First-principles data

Crystal & Space group & System & Method & Remark & Result \\
\hline
Ta2VC2Si & I4mm & - & AM05 & - & near-Fermi-level density of states (DOS, window half-width ≈ 0.4 eV) 0.419 states/eV per atom \\
MgZr3 & Fmmm & - & LDA (VWN) & - & near-Fermi-level density of states (DOS, window half-width ≈ 0.4 eV) 1.025 states/eV per atom \\
TiTlSn & P21/m & - & AM05 & - & near-Fermi-level density of states (DOS, window half-width ≈ 0.4 eV) 0.598 states/eV per atom \\
Co8 Mo1 Nb2 Ta1 & P$\bar{4}$m2 & Hf$_{\mathrm{Nb}}$ defect, 1 out of 4 & DFT-PBEsol & - & near-Fermi-level density of states (DOS, window half-width ≈ 0.4 eV) 1.510 states/eV per atom; spin polarisation of the electronic states near the Fermi level -4.98 %; maximum site-projected spin moment 0.233 μB \\
BaIrGe & P213 & - & DFT-PBEsol & - & near-Fermi-level density of states (DOS, window half-width ≈ 0.4 eV) 0.626 states/eV per atom \\
Al3 Ba2 In5 & P$\bar{4}$m2 & neutral V$_{\mathrm{Al}}$ defect (5-fold site), 30-atom host supercell & DFT (r2SCAN) & - & near-Fermi-level density of states (DOS, window half-width ≈ 0.4 eV) 0.329 states/eV per atom \\
Al1 Fe1 Hf1 Pt1 & F$\bar{4}$3m & In$_{\mathrm{Al}}$ defect, 1 out of 8 & hybrid DFT (HSE06) & - & near-Fermi-level density of states (DOS, window half-width ≈ 0.4 eV) 0.264 states/eV per atom; spin polarisation of the electronic states near the Fermi level 46.97 %; net magnetic moment of the simulation cell (spin only) 16 μB; maximum site-projected spin moment 2.767 μB \\
Se5 Si1 Y5 & P$\bar{1}$ & - & hybrid DFT (HSE06) & - & near-Fermi-level density of states (DOS, window half-width ≈ 0.4 eV) 0.190 states/eV per atom \\
Bi1 In1 & P$\bar{6}$m2 & Hg$_{\mathrm{In}}$ defect, 1 out of 18 & DFT-PBEsol & doubtful: the cells may differ in a second way, such as a distortion that only some of them made, so their differences needn't come from the stated change & near-Fermi-level density of states (DOS, window half-width ≈ 0.4 eV) 0.511 states/eV per atom \\
S8 Sn2 Ti1 V1 & P2/m & - & rVV10 & - & near-Fermi-level density of states (DOS, window half-width ≈ 0.4 eV) 0.401 states/eV per atom; spin polarisation of the electronic states near the Fermi level 37.16 %; G$_{VRH}$ 21.40 GPa; VRH-averaged elastic modulus E 54.78 GPa; maximum site-projected spin moment 0.770 μB; VRH Poisson's ratio 0.280 \\
La1 Si1 Zn1 & P6$_{3}$/mmc & neutral V$_{\mathrm{La}}$ defect, 24-atom host supercell & DFT (r2SCAN) & - & near-Fermi-level density of states (DOS, window half-width ≈ 0.4 eV) 0.496 states/eV per atom \\
Al4 Ni1 Pt1 Rh2 & R$\bar{3}$m & neutral Ni$_{\mathrm{Pt}}$ defect, 32-atom host supercell & MGGAC & - & near-Fermi-level density of states (DOS, window half-width ≈ 0.4 eV) 0.497 states/eV per atom \\
Bi2 Ge1 Te1 Y4 & P2/m & neutral V$_{\mathrm{Bi}}$ defect (site 1 of 2), 32-atom host supercell & r2SCAN+SOC & - & near-Fermi-level density of states (DOS, window half-width ≈ 0.4 eV) 0.257 states/eV per atom \\
Sc3Ir2Ga3 & P31m & neutral Ir-on-Ga antisite, 24-atom cell & HSE12s & - & near-Fermi-level density of states (DOS, window half-width ≈ 0.4 eV) 0.485 states/eV per atom \\
Ni2AlSiGe2 & P1 & - & hybrid DFT (HSE06) & - & near-Fermi-level density of states (DOS, window half-width ≈ 0.4 eV) 0.180 states/eV per atom; energy of mixing ΔE$_{mix}$ (reference states: Ni$_{2}$AlGe$_{3}$ and Ni$_{2}$AlSi$_{3}$, both in space group C2221) 10.11 meV per atom \\
C1 N4 Ti8 & P$\bar{4}$m2 & Hf$_{\mathrm{Ti}}$ defect (site 4 of 4), 1 out of 16 & optB88-vdW & - & near-Fermi-level density of states (DOS, window half-width ≈ 0.4 eV) 0.545 states/eV per atom \\
C3 Hf2 Zr1 & P$\bar{3}$m1 & - & mBEEF & - & near-Fermi-level density of states (DOS, window half-width ≈ 0.4 eV) 0.132 states/eV per atom \\
Rh1 V7 & Im$\bar{3}$m & neutral vanadium-on-Rh antisite, 32-atom host supercell & hybrid DFT (HSE06) & - & near-Fermi-level density of states (DOS, window half-width ≈ 0.4 eV) 0.972 states/eV per atom \\
Al3 Cu1 La3 Si2 & P31m & Ga$_{\mathrm{Si}}$ defect, 1 out of 6 & r2SCAN+SOC & - & near-Fermi-level density of states (DOS, window half-width ≈ 0.4 eV) 0.453 states/eV per atom \\
La5ZnPb3 & P63/mcm & neutral Pb-on-Zn antisite, 36-atom cell & hybrid DFT (HSE06) & - & near-Fermi-level density of states (DOS, window half-width ≈ 0.4 eV) 0.784 states/eV per atom \\
Ba3 Ge16 Ir4 & Fmmm & neutral V$_{\mathrm{Ge}}$ defect (site 4 of 4), 46-atom host supercell & DFT-PBEsol & - & near-Fermi-level density of states (DOS, window half-width ≈ 0.4 eV) 0.430 states/eV per atom \\
Se6 Ta1 Te2 W3 & Pmm2 & - & DFT (r2SCAN) & - & near-Fermi-level density of states (DOS, window half-width ≈ 0.4 eV) 0.231 states/eV per atom \\
Mg2 Ti1 Zr2 & I4/mmm & - & DFT (r2SCAN) & - & near-Fermi-level density of states (DOS, window half-width ≈ 0.4 eV) 0.688 states/eV per atom \\
Co1 Ge2 Sc1 Zr1 & C2/m & Ti$_{\mathrm{Sc}}$ defect, Ti doping level: 16.7% & DFT-PBEsol & - & near-Fermi-level density of states (DOS, window half-width ≈ 0.4 eV) 0.628 states/eV per atom \\
Si7 Sn1 & P2$_{1}$/m & In$_{\mathrm{Sn}}$ defect, 1 out of 8 & rVV10 & - & near-Fermi-level density of states (DOS, window half-width ≈ 0.4 eV) 0.143 states/eV per atom \\
Ag1 Cu4 Sn1 & F$\bar{4}$3m & Al$_{\mathrm{Sn}}$ defect, 1 out of 4 & WC & - & near-Fermi-level density of states (DOS, window half-width ≈ 0.4 eV) 0.371 states/eV per atom \\
Cu2 Te1 & C2/m & neutral Te$_{\mathrm{Cu}}$ defect (11-fold site), 24-atom host supercell & r2SCAN+D3(BJ)-ATM & - & near-Fermi-level density of states (DOS, window half-width ≈ 0.4 eV) 0.267 states/eV per atom \\
Au1 Pt2 Zn6 & C2/m & - & DFT-PBEsol & - & near-Fermi-level density of states (DOS, window half-width ≈ 0.4 eV) 0.259 states/eV per atom \\
Bi4 La16 Sb11 Si1 & I$\bar{4}$2m & - & vdW-DF-cx & - & near-Fermi-level density of states (DOS, window half-width ≈ 0.4 eV) 0.369 states/eV per atom \\
C3 Ru2 Ti5 & R$\bar{3}$m & neutral V$_{\mathrm{C}}$ defect (site 1 of 2), 40-atom host supercell & DFT (r2SCAN) & - & near-Fermi-level density of states (DOS, window half-width ≈ 0.4 eV) 0.554 states/eV per atom \\
Hf5 Sb2 Sn1 & C2/c & - & DFT-PBEsol & - & near-Fermi-level density of states (DOS, window half-width ≈ 0.4 eV) 0.711 states/eV per atom \\
Zn13Al2 & R-3m & neutral Zn vacancy (9-fold site), 30-atom cell & vdW-DF2 & - & near-Fermi-level density of states (DOS, window half-width ≈ 0.4 eV) 0.314 states/eV per atom \\